First-principles data

[r2SCAN meta-GGA] monoclinic Y4Zr3Ta4C8 (space group C2/m, #12): bulk modulus B_0 = 133 GPa
[r2SCAN+rVV10] orthorhombic magnesium ditelluride (space group Pnnm, #58): mass density = 5.15 g/cm3, E_compound − E_competing phases = 45 meV atom⁻¹, atomisation energy per atom = 2.93 eV atom⁻¹
[r2SCAN meta-GGA] tetragonal Ac2NTe (space group P4/nmm, #129): shear modulus = 23 GPa, elastic modulus = 62 GPa
[r2SCAN meta-GGA] LiCa2Rh2 (space group Immm): enthalpy of formation = -0.33 eV atom⁻¹
[r2SCAN+U] Ni(HCO3)2 (space group P21/c): bulk modulus B_0 = 41 GPa
[r2SCAN meta-GGA] NiGe2 (space group Pnnm), (101) surface, no spin: surface energy γ = 1.04 J/m2
[r2SCAN meta-GGA] hexagonal Cr2CN (space group P-6m2, #187): mass density = 6.72 g/cm3, E_compound − E_competing phases = 165 meV atom⁻¹, atomisation energy per atom = 5.11 eV atom⁻¹, DOS(E_F) = 0.48 per eV per atom
[the study of doping limits (r2SCAN+rVV10, against HSE06's band edges)] trigonal Ga4SbAs3 (space group P3m1, #156): n-type Fermi-level pinning position below the conduction band edge = -0.41 eV